First-principles data

HSE06 gives Co substituting for Au (site 1 of 2) in KAuCl4 [P21/c] (1 in 4) a computed HOMO-LUMO energy gap ΔEHL of 2.350 eV, a total spin magnetic moment of the cell of 2 μ_B and a maximum spin magnetic moment on a single atom of 2.076 μ_B.
HSE06 predicts that Cd substituting for In (next to 4 As) in In5NAs4 [I-4] (1 in 20) has a computed HOMO-LUMO energy gap ΔEHL of 0.000 eV.